Simulation summary

r2SCAN gives Pd2AgSn (P4/mmm) (on the lattice of Au2AgSn) (remark: doubtful) a mean Fermi velocity of 7.303 10⁵ m/s.